Simulation summary

O vacancy in the vicinity of the a-SiO2/a-Al2O3 interface, distance from interface 1 into the amorphous Al2O3: 1.2 Å / TASK (remark: one site in one model; a nearby site is lower; a lower state of another sort isn't counted; includes a wider rearrangement of the stack; a lower structure may be missing; the same calculation in HSE06 missed its lab check) / (+2/0) charge transition level above the VBM of amorphous Al2O3 3.52 eV